Computed values

| Compound | Space group | System | Method | Result |
|---|---|---|---|---|
| L12 Pd3Cr | - | neutral interstitial H (H_{i}), supercell of 32 atoms | DFT (r2SCAN) | displacement d_max of the most displaced host atom 0.080 Å |
| Ta4Sr3Ba2O15 | P3m1, #156 | - | DFT (r2SCAN) | heat of formation -3.34 eV atom⁻¹ |
| Tl2RbCsI4 | P2/m, #10 | In-on-Tl substitution (In_{Tl}) (site 1 of 2), 1 in every 8 substituted | CAM-B3LYP | computed largest energy gap near the Fermi level 6.243 eV; computed HOMO-LUMO gap 6.243 eV |
| NiYP2 | I-4m2, #119 | Te-on-P substitution (Te_{P}), 1 in every 18 substituted | GAM | electronic density of states near the Fermi level (within about 0.4 eV) 0.304 states/eV per atom |